First-principles data

We ran r²SCAN+rVV10 on a ferroelectric o-phase (Pca21) Hf<sub>0.5</sub>Zr<sub>0.5</sub>O<sub>2</sub> (001) layer between two grounded W (110) contacts (8 cation planes thick, ordered alloy, bcc W strained to fit the film, abrupt single-domain model, polarization counted from cubic fluorite, with Sc in place of all the outermost cations and 1/2 O removed for each outermost cation at its top interface, polarized away from the top interface, at the interface that the polarization points away from) (remark: not checked against measurements; the film reconstructed here) and found that its number of contacts per unit area between film O and electrode W atoms is 12.6 per nm², its smallest interatomic separation between film-side O and electrode-side W is 1.95 Å, its average O(film)–W(electrode) contact distance is 2.12 Å, its number of contacts per unit area between film Sc and electrode W atoms is 24.0 per nm², its smallest interatomic separation between film-side Sc and electrode-side W is 3.04 Å and its average Sc(film)–W(electrode) contact distance is 3.44 Å.